DFT results

Compound; Space group; Functional; r²SCAN adsorption energy of HCOO [eV]
alpha-Sr2VO4 (001) surface; I4/mmm; r²SCAN; -2.56